- Sr3Ag2In4 (space group C2/m): r2SCAN calculated electronic band gap 0.00 eV
- Ba2Zn3In2 (space group C2/m): r2SCAN Drude plasma energy ħΩ_p 2.92 eV, Fermi velocity v_F (rms) 3.54 ×10⁵ m/s, product of resistivity and mean free path 23.3 ×10⁻¹⁶ Ω m², plasma frequency along the direction where it is lowest 1.89 eV, maximum plasma frequency 4.03 eV, ρλ product along the best axis 13.4 ×10⁻¹⁶ Ω m²
- Tl2Cu2NiF6 (space group C2/m): r2SCAN+U Ni spin moment magnitude (with SOC) 1.74 Bohr magnetons
- InAsS3 (space group Cmc2_1): r2SCAN+rVV10 (remark: elastically unstable) stiffness coefficient c11 125 GPa, stiffness coefficient c12 17.5 GPa, stiffness coefficient c13 39.7 GPa, stiffness coefficient c22 40.4 GPa, stiffness coefficient c23 10.2 GPa, stiffness coefficient c33 103 GPa
- BaY2Zn6 (space group P6/mmm): r2SCAN Bader volume averaged over Ba sites 25.0 Å3, Bader volume averaged over Y sites 17.5 Å3, Bader volume averaged over Zn sites 22.9 Å3
- Ca2HfPt4Ge3 (space group P-4m2): r2SCAN stiffness coefficient c11 154 GPa, stiffness coefficient c12 75.7 GPa, stiffness coefficient c13 117 GPa, stiffness coefficient c33 211 GPa, stiffness coefficient c44 42.0 GPa, stiffness coefficient c66 20.8 GPa
- Cs2CeHgCl6 (space group Pmmn): r2SCAN+rVV10 occupation n_5p per Cs atom 6.0, mean energy of the filled cesium 5p states measured from the valence band edge -7.66 eV, occupation n_5d per Ce atom 2.0, occupation n_4f per Ce atom 1.0, mean energy of the filled cerium 4f states measured from the valence band edge -1.88 eV, occupation n_5d per Hg atom 10
- GdAl3(BO3)4 (space group R32): r2SCAN pressure coefficient of the band gap dE_g/dP 31.5 meV/GPa, calculated V(dE_g/dV) -6.12 eV, d(log moment)/d(log volume) 0.01, inverse volume compressibility 194 GPa
- C4H4Li2O6 (space group P21/c): r2SCAN+rVV10 NN H–O separation 0.99 Å, NN H–C separation 1.09 Å, NN C–O separation 1.26 Å, NN Li–O separation 1.89 Å
- LaCoRuP2 (space group I-4m2): r2SCAN principal EFG component V_zz at the La site -3.96 ×10²¹ V/m², quadrupole asymmetry parameter for lanthanum 0.00, La quadrupolar coupling constant C_Q (absolute value) 19.7 MHz, highest ν_NQR(La) 4.22 MHz, principal EFG component V_zz at the Co site -1.08 ×10²¹ V/m², quadrupole asymmetry parameter for cobalt 0.00
- TlLaTeS (space group R-3m): r2SCAN+rVV10 E_above_hull 31 meV per atom, atomization energy per atom 4.60 eV per atom, calculated density 6.29 g/cc, energy of formation including the spin-orbit interaction -1.538 eV per atom
- Pt2InGe (space group Pbcm): r2SCAN mean atomic volume 18.4 A^3/atom
- Cu2MgMn4(PO4)6 (space group P1): r2SCAN+U mean atomic volume 11.9 A^3/atom
- LuTiGe (space group P4/nmm): r2SCAN reflectance trough wavelength 670 nm, reflectance at the dip 41 %
- Y4Pd12Ga (space group Im-3m): r2SCAN colour parameter L* 80, a* (CIELAB colour) -2, color parameter b* 2, C* 3
- La2MnPt6B (space group R-3m): r2SCAN occupation n_5d per Pt atom 8.9, E_F-referenced center of mass of the occupied Pt 5d partial DOS -3.44 eV, occupation n_2p per B atom 2.7, E_F-referenced center of mass of the occupied B 2p partial DOS -5.33 eV